Simulation summary

crystal & case & functional & remark & Ge 3d5/2 binding energy (referenced to the vacuum level of the adsorbate-free surface, calibrated to one measured line) [eV] & binding energy offset of the germanium 3d5/2 photoemission peak from the substrate's own peak [eV] \\
\hline
adsorbate-free Ge(100) with buckled Ge-Ge dimers in a p(2×2) arrangement & surface Ge atom (bonded to 3 Ge, and to Si of the adsorbate; 0.4 Å below the adsorbate-free surface's top heavy atom) beside the adsorbed product of the step SiH2(NEt2)2 → SiH2(NEt2)* + NEt2*, θ = 0.78 nm⁻² & HSE06 ΔSCF on r2SCAN+rVV10 geometries & its lab check passed, but had no case like this; a 3p hole stands in for the 3d one; the product may have lower forms & 33.56 & -0.26 \\